Calculated properties

1. Mg2HfGeO6 (space group R3): HSE calculated minimum direct energy gap 5.997 eV
2. C2N2Te3 (space group Pnma), under an applied pressure of 2 GPa: DD-RSH-CAM calculated minimum direct energy gap 2.604 eV
3. K2H2Te (space group C2/c): HSE calculated minimum direct energy gap 4.098 eV, modulus of rigidity (Hill average) 4.88 GPa, VRH Young's modulus 13.10 GPa, Poisson's ratio νH in the Hill approximation 0.341, longitudinal wave velocity of the polycrystalline aggregate 2.858 km/s, vt (polycrystal) 1.403 km/s
4. SrCaF4 (space group P4/mmm), (001) biaxial strain, ε = -1%: r²SCAN calculated minimum direct energy gap 7.721 eV